Calculated properties

Compound	Space group	Case	Method	Remark	Quadrupolar coupling constant of ⁹¹Zr [MHz]
monoclinic ZrO2	P21/c, #14	Nb_Zr–Si_Zr, charge -1, spin 1, about C1 symmetry, nucleus: Zr with 7 O at 2.07 to 2.26 Å, 3.45 Å from the atom with the most spin	r2SCAN on HSE06 geometries	not checked against measurements	-19.6